* CdHg4ZnS6 (space group Cm, monoclinic): Stillinger-Weber (force field) lowest q = 0 optical phonon frequency ν_opt (minus sign if imaginary) 61.02 cm-1
* Mn3Sb2 (space group R-3m, rhombohedral): PBEsol lowest q = 0 optical phonon frequency ν_opt (minus sign if imaginary) 84.56 cm-1
* Pt3In8Ga (space group Pm-3m): PBEsol lowest q = 0 optical phonon frequency ν_opt (minus sign if imaginary) 59.45 cm-1
* Ta4WC5 (space group C2/m, monoclinic): PBEsol lowest q = 0 optical phonon frequency ν_opt (minus sign if imaginary) 65.51 cm-1
* Cs2TaI6 (space group Fm-3m): PET-OMat-S (machine-learned potential) lowest q = 0 optical phonon frequency ν_opt (minus sign if imaginary) 11.84 cm-1
* RuFeP4 (space group P2/m, monoclinic): PBEsol lowest q = 0 optical phonon frequency ν_opt (minus sign if imaginary) 199.7 cm-1
* VCr8 (space group I4/mmm): MACE-MPA-0 (machine-learned potential) lowest q = 0 optical phonon frequency ν_opt (minus sign if imaginary) 168.5 cm-1
* Cr3Ru (space group P4/mmm, tetragonal): SevenNet-l3i5 (machine-learned potential) (remark: doubtful: it relaxed to a cell whose proportions differ from the given one's by over 8%) lowest q = 0 optical phonon frequency ν_opt (minus sign if imaginary) -81.45 cm-1